* H3 O7 U1 V1 (P2_1/c, no. 14): r2SCAN+rVV10 heat of formation -2.2 eV/atom
* As1 Ca1 Pt1 (I4_1md, no. 109): r²SCAN heat of formation -1.2 eV/atom
* Ba1 Ge6 K1 (P-6m2, no. 187): r2SCAN+rVV10 heat of formation -0.2 eV/atom
* zirconium tritelluride (ZrTe3) (P2_1/m, no. 11): r2SCAN+D4 heat of formation -0.8 eV/atom
* Au5 Sn1 (R32, no. 155): GGA-PBE heat of formation 0.0 eV/atom; vs lab value: formation enthalpy = -0.0601 eV/atom (ζ′, hcp)
* ilmenite-type sodium manganese trichloride: r2SCAN+U+rVV10 heat of formation -1.8 eV/atom; vs lab value: formation enthalpy = -214.5 kcal/mol, or -1.86 eV/atom (298 K, solution calorimetry)
* B1 Nb1 Ni2 O6 (Pnma, no. 62): r²SCAN heat of formation -2.2 eV/atom
* InNb2CS2 (P-3m1): r2SCAN+rVV10 heat of formation -0.9 eV/atom